rhombohedral Sc₈N₅ [No. 166], (0001) facet by r²SCAN → electron work function 4.30 eV
monoclinic ZnMnSi₂O₆ [No. 15] by r2SCAN+U → incompressibility 98 GPa
ZnGa2GeN4 [Pmn21] by r²SCAN → theoretical density 6.07 g/cm3, energy above the lowest-energy combination of other phases -1 meV/atom, cohesive energy 4.24 eV/atom
Sc4GeS3 [I4/mmm] by r²SCAN → formation energy from the elements -1.86 eV/atom